Calculated properties

Within r²SCAN, Cu2NiSr(11-20) (R3m) (film thickness 10.3 Å) is found to have a nearest-neighbor distance averaged over all atoms of 2.485 Å, a slab thickness d between the centres of the outermost atoms of 8.702 Å and a min. internuclear distance of 2.327 Å.